We ran HSE06 on r2SCAN geometries on an additional silver atom in the amorphous Si₃N₄ matrix (q = -1, midgap Fermi level, mean over the most stable site in each supercell) (remark: not checked against measurements; a learned potential made the glass; the guest binds to a flaw of the glass in some cells) and found that its solution energy (against a free Ag atom) is -0.22 eV.

We ran LAK on r2SCAN geometries on a Zn atom (bonded to 4 O; 3.55 Å from the defect) at an O vacancy holding two H (charge +2; as one H on metal and a hydroxyl; the missing O was bonded to 3 In and 1 Zn; nearest metals Zn at 1.7 Å, In at 2.0 Å, In at 2.6 Å, In at 3.0 Å and In at 3.6 Å) in In-Zn-O in the amorphous phase (In:Zn at. ratio 1:3) (remark: such values missed their lab check; a learned potential made the glass; the sign means little, as η is near 1) and found that its quadrupole coupling C_Q of ⁶⁷Zn is 21.6 MHz.

When an O atom (bonded to 3 In and 1 Zn; 3.91 Å from the defect) at an O vacancy holding one H (charge -1; as H on metal; the missing O was bonded to 2 In and 2 Zn; nearest metals Zn at 1.7 Å, In at 1.9 Å, Zn at 2.2 Å, In at 2.4 Å and Zn at 3.3 Å) in amorphous In-Ga-Zn oxide (In:Ga:Zn = 3:1:1) is calculated with r2SCAN meta-GGA (remark: not checked against measurements; a learned potential made the glass; it may ionize in a larger cell; metals trap two of the electrons, and in HSE06 such forms are almost never as stable as charge +1; without the cell's charged background, about 0.2 eV higher per unit of positive charge; with the core hole its sign may differ), the initial-state O 1s binding-energy shift (relative to its element's mean in the defect-free film) is 0.44 eV and the initial-state O 1s binding-energy shift (relative to the same atom without the defect) is -0.01 eV.

We ran HSE06 on r2SCAN geometries on a Ga atom (neighbours O at 1.83, 1.85 and 1.94 Å; nearest metal Zn at 2.84 Å; 1.85 Å from the defect) with the most spin in its sphere at an O vacancy (charge +1; the missing O was bonded to 2 Ga and 1 Zn; nearest metals Ga at 1.9 Å, Zn at 2.5 Å, Zn at 2.9 Å, Ga at 3.2 Å and Ga at 3.5 Å) in Ga-Zn-O in the amorphous phase (Ga:Zn at. ratio 2:1) (remark: a learned potential made the glass; this form is never the stable one in HSE06) and found that its net s spin on the atom (in its PAW sphere) is 0.147 electrons, its net p spin on the atom (in its PAW sphere) is 0.108 electrons and its net d spin on the atom (in its PAW sphere) is 0.008 electrons.

When an O atom (in CrHO3; bonded to H and Cr; accepting an H bond from O, donating an H bond to O) of the adsorbed product of the step O-CrO2Cl* + H2O → O-CrO2(OH)* + HCl (earlier: CrO2Cl2 binds at O-H and loses Cl as HCl) on α-cristobalite SiO₂(101) surface with 4.9 single silanol groups per nm² (surface coverage 0.61 nm⁻²) is calculated with r2SCAN ΔSCF on r2SCAN+rVV10 geometries (remark: its lab check passed, but had no case like this; the product may have lower forms), the initial-state part of the O 1s shift (relative to the substrate's own line) is 0.63 eV.

When gaseous Nb(iPr)F4 (name: tetrafluoro(isopropyl)niobium) is calculated with PBE0-D3(BJ)//ωB97X-D3(BJ) (remark: not checked against measurements), the vertical ionization energy is 10.08 eV, the adiabatic ionization energy is 8.85 eV, the vertical electron affinity is 0.93 eV, the adiabatic electron affinity is 1.51 eV and the anion vertical detachment energy is 2.07 eV.

We ran RPBE on r2SCAN geometries on dissolved Mo in Ni3Si (Pm-3m) (rich limits set by the pure elements or spontaneous vacancies, ignoring other compounds) (remark: the same calculation in r2SCAN missed its lab check; this route is in doubt) and found that its equilibrium activation energy of diffusion by Ni vacancies, from its most stable site (Ni-rich) is 3.48 eV and its equilibrium activation energy of diffusion by Ni vacancies, from its most stable site (Si-rich) is 1.54 eV.

When a freestanding ZrO₂ membrane with (-111) faces and 6 cation layers, derived from the monoclinic P21/c polymorph (with 2 H2O taken up on each face, doped with 1 Si for Zr per 44 Å² cell, dopants in the second cation layer) is calculated with r2SCAN on r2SCAN+rVV10 geometries (remark: not checked against measurements), the solution energy (taking up α-cristobalite and giving off monoclinic ZrO2) is 1.643 eV per Si.

When the second intermediate in the aqueous cleavage of the Si-O bond of Si(OH)3-OGe(OH)3 (a cluster model of SiGe's oxide) by HF with HCl (3 further explicit waters, etchant at 1 mol/L, its parts already together, associative path; at this point: adduct) is calculated with B3LYP-D4/C-PCM, the Si-O distance (bond to the leaving group) is 1.900 Å, the Si-F distance (new bond) is 1.680 Å and the angle between the new bond and the bond to the leaving group is 177 degrees.

When a Zn atom (bonded to 4 O; 3.02 Å from the defect) at an O vacancy holding one H (charge -1; as H on metal; the missing O was bonded to 4 In; nearest metals In at 1.5 Å, In at 2.1 Å, In at 2.2 Å, In at 2.5 Å and Zn at 3.7 Å) in amorphous InGaZnO_x (In/Ga/Zn molar ratio 5/1/6) is calculated with HSE06 on r2SCAN geometries (remark: such values missed their lab check; a learned potential made the glass; it may ionize in a larger cell; metals trap two of the electrons, and in HSE06 such forms are almost never as stable as charge +1), the quadrupole coupling C_Q of ⁶⁷Zn is 19.9 MHz.

We ran LAK on r2SCAN geometries on an O atom (bonded to 3 Ga; 2.69 Å from the defect) at an O vacancy (charge +2; the missing O was bonded to 4 Ga; nearest metals Ga at 2.1 Å, Ga at 2.2 Å, Ga at 2.3 Å, Ga at 2.5 Å and Ga at 3.4 Å) in amorphous form of Ga₂O₃ (remark: such values missed their lab check; a learned potential made the glass) and found that its quadrupole coupling C_Q of ¹⁷O is 4.40 MHz.

When the reaction Si2H6* → 2 SiH3* on Si-terminated tetragonal WSi2(112) precovered with 12.9 O per nm² (1.24 nm² cell) is calculated with optB88-vdW//rev-vdW-DF2 (remark: the same calculation in rev-vdW-DF2 missed its lab check on clean surfaces' barriers; the surface itself rearranges; may include a further rebuilding of the surface; only an estimate, as no saddle converged; it binds differently on the clean surface), the energy of the transition state less that on the clean surface, both relative to the gas is 2.14 eV.

When an O atom (in CO; bonded to C, and to 3 Ti of the surface) of the adsorbed product of the step CoCp(CO)2 → Co(C5H5)(CO)* + CO* on uncovered (0001) face of titanium (surface coverage 0.84 nm⁻²) is calculated with PBEsol ΔSCF on r2SCAN+rVV10 geometries (remark: not checked against measurements; the product may have lower forms), the core-level O 1s binding-energy shift (relative to O bonded to C in gaseous CoCp(CO)2, after adding the adsorbate-free surface's work function) is -2.02 eV.

We ran r2SCAN meta-GGA on the B-As pair (BGa–AsN) in gallium nitride (charge 0, Cs symmetry, local vibrational mode: the 4th highest of 5, in a phonon gap) and found that its share of the mode's kinetic energy (on an N 1.65 Å from the defect's B) is 0.26, its share of the mode's kinetic energy (on the defect's B) is 0.24, its share of the mode's kinetic energy (on an N 1.63 Å from the defect's B, the higher in share of 2 such) is 0.16, its share of the mode's kinetic energy (on an N 1.63 Å from the defect's B, the lower in share of 2 such) is 0.15 and its angle of the motion from the c axis (for the defect's B) is 23 degrees.

We ran LAK on r2SCAN geometries on an O atom (bonded to 1 Ga and 2 Zn; 2.87 Å from the defect) at interstitial H (charge -1; as H on metal; nearest metals Zn at 1.7 Å, Ga at 1.8 Å, Ga at 2.7 Å, Zn at 2.8 Å and Zn at 3.0 Å) in Ga-Zn-O in the amorphous phase (Ga:Zn at. ratio 1:2) (remark: such values missed their lab check; a learned potential made the glass; usually not the lowest form at this charge; includes a lasting rearrangement of the glass) and found that its quadrupole coupling C_Q of ¹⁷O is 3.94 MHz.

When a neutral S atom on Ge's site in clean Ge(111) 2×2 surface with Ge adatoms (1.66 nm² supercell) is calculated with RPBE//r2SCAN+rVV10 (remark: r2SCAN+rVV10 missed its lab check), the segregation energy from the sixth atomic layer to the top atomic layer (a threefold site) (negative if favourable) is -1.87 eV and the segregation energy from the sixth atomic layer to the third atomic layer (negative if favourable) is -1.16 eV.

When the Si-N pair (SiGa–NP) in gallium phosphide (charge 0, spin 1/2, about Cs symmetry, nucleus: N with 1 Si at 1.83 Å and 3 Ga at 2.12 to 2.14 Å, part of the defect, 1.83 Å from the atom with the most spin) is calculated with r2SCAN on HSE06 geometries (remark: probably depends on the cell's size), the quadrupole coupling eQVzz/h of ¹⁴N is 0.54 MHz and the net spin on the atom (in its Voronoi cell) is 0.083 electrons.

We ran r2SCAN meta-GGA on cubic BN (F-43m) with a 1.56% Ge fraction on the N sublattice (1.3×10²¹ cm⁻³) (ordered doping, neutral 3m-symmetry centers, lattice parameters constrained to undoped r2SCAN values, excluding spin-orbit coupling) (remark: not checked against measurements; another form is close in energy, and other methods may prefer it) and found that its computed mean energy of the lowest minority-spin impurity band in the gap (above the valence band edge) is 1.82 eV, its computed bottom of the lowest minority-spin impurity band in the gap (above the valence band edge) is 1.64 eV, its computed top of the lowest minority-spin impurity band in the gap (above the valence band edge) is 2.05 eV, its filling of the lowest minority-spin impurity band in the gap is 100 %, its share on Ge of the lowest minority-spin impurity band in the gap is 35 % and its share on Ge's neighbors of the lowest minority-spin impurity band in the gap is 28 %.

When a slab of AlN(0001) passivated with OH on ¾ of its uppermost Al atoms and H₂O on the remaining ¼, at an added HF coverage of 2.0 per nm² (1.00 nm² supercell) is calculated with r2SCAN+rVV10 (remark: a rebuilt layer, which a real surface needn't reach; from a provisional projection; the polar slab has an unscreened field; the starting surface has a lower form), the mean ICOHP of the intact back bonds to Al before the modification (surface N bonded to 1 H of the added atoms) is -5.66 eV and the mean ICOHP of the intact back bonds to Al after the modification (surface N bonded to 1 H of the added atoms) is -5.48 eV.

When beryllium-doped InAlP₂ (P-4m2) with [Be_Al] = 1.4×10²¹ cm⁻³ (12.5% of that sublattice) (ordered-alloy model without spin-orbit coupling, periodic arrangement of neutral dopant atoms, undoped bulk r2SCAN cell dimensions) is calculated with r2SCAN meta-GGA (remark: the same calculation in HSE06 missed its lab check), the optical effective mass (undoped host with as many holes in rigid bands) is 0.694 m_e and the unscreened plasma energy (undoped host with as many holes in rigid bands) is 1.64 eV.

When the H-O pair (Hᵢ–O(As)) in gallium arsenide (charge +1, spin 1/2, about Cs symmetry, nucleus: O with 1 H at 0.99 Å and 2 Ga at 2.02 to 2.03 Å, part of the defect, 3.24 Å from the atom with the most spin) is calculated with DD-PBE0 on HSE06 geometries (remark: this charge is never the stable one), the isotropic ¹⁷O hyperfine coupling a is -93.4 MHz, the axial ¹⁷O hyperfine coupling b (A∥ = a + 2b) is -8.67 MHz, the quadrupole coupling eQVzz/h of ¹⁷O is 6.88 MHz and the net spin on the atom (in its Voronoi cell) is 0.056 electrons.

We ran DD-r2SCAN on the vacancy-Li pair (VBe–LiBe) in wurtzite beryllium oxide (ground-state configuration in each charge state) (remark: not checked against measurements) and found that its relaxation volume (charge 0) is 7.8 Å³, its slope of the formation energy with tensile biaxial strain in the (001) plane (charge 0) is -206 meV/%, its slope of the formation energy with tensile strain under uniaxial stress along [100] (charge 0, minimum over orientations) is -79 meV/% and its slope of the formation energy with tensile strain under uniaxial stress along [100] (charge 0, maximum over orientations) is -76 meV/%.

When an O atom (bonded to C and Si; one of 3 alike) of intact adsorbed (3-aminopropyl)triethoxysilane on Ru(0001)-(1×1)-H with H in all fcc hollows (surface coverage 0.63 nm⁻²) is calculated with PBEsol ΔSCF on r2SCAN+rVV10 geometries (remark: not checked against measurements; at best metastable, as a reacted form is lower; the hole is probably overscreened in this small cell), the core-level O 1s binding-energy shift (relative to O bonded to C and Si in gaseous APTES, after adding the adsorbate-free surface's work function) is 0.36 eV.

We ran TASK on a near-interface H_i at the GaAs(001)/pseudomorphic In₀.₅Ga₀.₅P interface (5.3 Å into In₀.₅Ga₀.₅P from interface 1, bonded to 1 P in charge state +1 and to 1 Ga in charge state -1) (remark: one site in one model; its depth differs with its charge; the same calculation in HSE06 missed its lab check) and found that its effective correlation energy U (charge 0) is -0.82 eV.